vdW-DF-C09 run on V2TaNbO8 in Pm, spins alternating (010) planes (remark: doubtful: it includes the strain energy of another functional's geometry) finished: energy relative to the ferromagnetically initialized configuration = 178.8 meV per V atom
DFT-LDA run on PbVO3 in P4mm, #99, spins alternating (100) planes (remark: doubtful: it includes the strain energy of another functional's geometry) finished: energy relative to the ferromagnetically initialized configuration = 2.04 meV per V atom
r2SCAN meta-GGA run on VNbO4 in Cmmm, #65, spins alternating (110) planes (remark: doubtful: it includes the strain energy of another functional's geometry) finished: energy relative to the ferromagnetically initialized configuration = -10.87 meV per V atom
PBE+D3(BJ) run on HfVS4 in C2/m, no spin finished: energy relative to the ferromagnetically initialized configuration = 60.36 meV per V atom